Simulation summary

* bismuth telluride (Bi2Te3) in R-3m, 2D form, 1 monolayer: r2SCAN meta-GGA electron affinity 4.2 eV [measured: Bi2Te3 (R-3m): electron affinity = 5.2 eV]